Simulation summary

Ta2RuFePb4O12 (space group #139), -1% uniaxial strain along [100]
functional: GGA-PBEsol
atomic volume: 12.7 Å³ per atom

ZnPbSTe (space group #160)
functional: DFT-LDA
atomic volume: 28.4 Å³ per atom

CuRuCo6Ta4 (space group #8)
functional: GGA-PBEsol
atomic volume: 12.7 Å³ per atom

GaInAs2 (space group #31)
functional: DFT-LDA
atomic volume: 24.8 Å³ per atom